{"compound": "Cl-passivated Si(001)-(2×1)", "system": "reaction Si2H6(g) + Cl* → SiH3* + SiH3Cl(g) (exchange with a surface group; the two bonds swap partners) at a surface Si atom, 2.36 nm² cell", "method": "rev-vdW-DF2//r²SCAN+rVV10", "remark": "not checked against measurements", "adsorption energy before reaction (negative if bound) [eV]": -0.21, "reaction energy (from the separated reactants to the separated products) [eV]": -0.30, "reaction energy (from the separated reactants to the adsorbed products, before desorption) [eV]": -0.14}
{"compound": "α-cristobalite SiO₂(101) at a surface fluorine density of 4.9 nm⁻²", "system": "ligand transfer F* + HI → I* + HF, which hands I to a top Si atom (originally bonded to 3 O and 1 F), 1.63 nm² cell", "method": "ωB97M-V//r²SCAN+rVV10", "remark": "not checked against measurements", "adsorption energy before reaction (negative if bound) [eV]": -0.25, "reaction energy (from the separated reactants to the separated products) [eV]": 0.71, "reaction energy (from the separated reactants to the adsorbed products, before desorption) [eV]": 0.51, "desorption energy of the gaseous product [eV]": 0.20}